First-principles data

Crystal & System & Theory & Remark & ΔE$_{ads}$ relative to the clean surface (positive = weaker adsorption) [eV] \\
\hline
atomic O adsorbed on Mo(321) precovered with 1.2 C6H6 per nm² & 1.67 nm² cell & optB88-vdW//rev-vdW-DF2 & the same calculation in rev-vdW-DF2 missed its lab check on clean surfaces; the clean surface's cell may differ in width & -0.19 \\
I adatom on Rh(111) at an initial EtCp coverage of 1.9 nm⁻² & supercell area of 1.57 nm² & optB88-vdW//rev-vdW-DF2 & the same calculation in rev-vdW-DF2 missed its lab check on clean surfaces; the clean surface's cell may differ in width & 0.07 \\